DFT results

1. PtPdSe3S (space group P-1), P-1 order with 42% unlike pairs: rev-vdW-DF2 (remark: doubtful: it relaxed to a cell whose proportions differ from the given one's by over 8%) volume per atom 21.7 Å³/atom
2. KNaCdSnS4 (space group I-4, tetragonal), I-4 atomic arrangement with 33% mixed pairs: PET-OMat-S (machine-learned potential) volume per atom 28.7 Å³/atom